ordered Mg0.5Zn0.5O (Pmc2_1), Cd at the Zn position, ordered phase of the alloy
functional: DD-RSH-CAM
remark: this charge state isn't settled
r_min(Cd–O), charge state q = +2: 2.05 Å
displacement of Cd from the lattice site in charge state +2: 0.46 Å